First-principles data

CaCd4Se4Te [Cm] by SevenNet-l3i5 (machine-learned potential) => elastic Debye temperature 213.9 K
tetragonal MgCdSi2As4 [I-4, tetragonal], uniaxial strain ε = +1.2% along [110] by PBEsol (remark: doubtful) => mean electronic relative permittivity 11.87, long-wavelength refractive index (mean over directions) 3.445
orthorhombic Cu3Ag [Cmmm, orthorhombic] by LDA => lowest optical phonon at the zone centre (negative if imaginary) 66.39 cm⁻¹
orthorhombic Zr3Ga [Pmmn, orthorhombic] by PBEsol => density of states within about 0.2 eV of the Fermi level 0.957 states/eV per atom, shear modulus (Hill average) 35.48 GPa, Young's modulus (Hill average) 95.77 GPa, Poisson's ratio (Hill average) 0.350, longitudinal speed of sound in a polycrystal 4.652 km/s, transverse speed of sound in a polycrystal 2.237 km/s
tetragonal Ti2MnFeRu4 [I4/mmm, tetragonal] by r2SCAN => density 9.185 g/cm³, mean distance to the nearest neighbour 2.618 Å, lattice constant a 6.013 Å, lattice constant c 6.108 Å, mean distance from the Ti site to its 8 nearest neighbours 2.618 Å
tetragonal LiInO2 [I-42d, tetragonal] by PBEsol => mean electron mass 0.31 electron masses
tetragonal Nb2VCuAu [I4mm, tetragonal] by HSE06 => computed band gap 0.0 eV
BaLaNaS3 [Cmcm] by PBEsol => volume 26 Å³ per atom